[TASK on r²SCAN+rVV10 geometries] ferroelectric o-phase (Pca21) Hf0.5Zr0.5O2 (001) layer between two grounded W (110) contacts, 8 cation planes thick, ordered alloy, bcc W strained to fit the film, abrupt single-domain model, polarization counted from cubic fluorite, with 1/2 O removed for each outermost cation at its top interface, at the bottom electrode (remark: the same calculation in r2SCAN+rVV10 missed its lab check; includes any change in the interface's bonding): electron barrier change ΔΦn upon polarization switching (away from the electrode minus toward it) = -0.45 eV
[PBEsol on r²SCAN+rVV10 geometries] shorted parallel-plate capacitor made of (0001)-oriented WZ GaN and (111)-oriented, tantalum-terminated TaN electrodes, 8 cation planes thick, rock-salt TaN strained to fit the film, single domain (remark: the same calculation in r2SCAN+rVV10 missed its lab check; an interface reacted; a band edge is near the Fermi level in r2SCAN+rVV10, so carriers may spill into the film; includes any change in the interface's bonding): electron barrier change ΔΦn upon polarization switching (away from the electrode minus toward it) = 0.47 eV